Calculated properties

* InP (F-43m), ordered alloy with Cd on 1 of 8 In sites, neutral In7CdP8 cell of symmetry F-43m, in shear on (111) along [11-2], other stresses relaxed: r2SCAN meta-GGA Cd-P bond length (most elongated bond of this type) under a shear strain of 38.5% 2.644 Å, Cd-P bond length (most elongated bond of this type) under a shear strain of 42% 2.672 Å, Cd-P bond length (most elongated bond of this type) under a shear strain of 45.5% 2.702 Å